First-principles data

Cu2BrCl [Cm, #8]
functional: r²SCAN
remark: doubtful: it includes the strain energy of another functional's geometry
mixing enthalpy with respect to P63mc CuCl and P63mc CuBr: 2.618 meV atom⁻¹